Calculated properties

Crystal & Case & Theory & Remark & Carbon-13 contact hyperfine coupling [MHz] & Anisotropic ¹³C HFC A$_{aniso}$ (A∥ = A$_{iso}$ + 2A_aniso) [MHz] & Spin-up minus spin-down electron count in the atom's Voronoi cell [electrons] \\
\hline
4H-SiC & N$_{i}$–N$_{i}$ center, 4H polytype, charge +1, spin 1/2, about C1 symmetry, nucleus: C with 2 N at 1.39 to 1.43 Å and 3 Si at 1.90 to 2.24 Å, 1.43 Å from the atom with the most spin & DD-PBE0 on HSE06 geometries & this charge is never the stable one & -10.6 & 19.8 & 0.155 \\